Task: estimate the r2SCAN+D3(BJ) result for KIBr6 (P-1, triclinic).
Answer: theoretical largest eigenvalue gap in the neighborhood of the Fermi level 1.972 eV and theoretical energy separation between the highest filled and lowest empty states 1.972 eV

Q: What does DFT-HSE06 give for Si_Al (site 1 of 4) in Al6As5Sb (Pmm2, orthorhombic) (1 in 12)?
A: The theoretical largest eigenvalue gap in the neighborhood of the Fermi level is 1.225 eV and the theoretical energy separation between the highest filled and lowest empty states is 0.000 eV.